Simulation summary

[r2SCAN+rVV10 shifted to the HSE06 gap] orthorhombic SrCaMnTe₃ (strontium calcium manganese telluride) [Cmcm]: theoretical absorption onset relative to the band gap = 0.46 eV, E_onset (direct absorption, α = 10/μm) = 2.83 eV, direct absorption coefficient at 589 nm = 0.00 per μm, photovoltaic efficiency limit of a 0.5 μm film from direct optical transitions = 10.4 %
[r2SCAN shifted to the HSE06 gap] trigonal Zr₂N₂Se [P3̄m1]: theoretical absorption onset relative to the band gap = 1.68 eV, E_onset (direct absorption, α = 10/μm) = 3.13 eV, direct absorption coefficient at 589 nm = 0.00 per μm, photovoltaic efficiency limit of a 0.5 μm film from direct optical transitions = 2.3 %
[r2SCAN+rVV10 shifted to the HSE06 gap] KTlGa2I4 [P2/m]: theoretical absorption onset relative to the band gap = 0.21 eV, E_onset (direct absorption, α = 10/μm) = 3.30 eV, direct absorption coefficient at 589 nm = 0.00 per μm, photovoltaic efficiency limit of a 0.5 μm film from direct optical transitions = 11.0 %
[r2SCAN+U shifted to the HSE06 gap] monoclinic Ca₂NbVO₆ (calcium niobium vanadium oxide) [P2₁/c]: theoretical absorption onset relative to the band gap = 0.34 eV, E_onset (direct absorption, α = 10/μm) = 2.77 eV, direct absorption coefficient at 589 nm = 0.00 per μm, photovoltaic efficiency limit of a 0.5 μm film from direct optical transitions = 8.1 %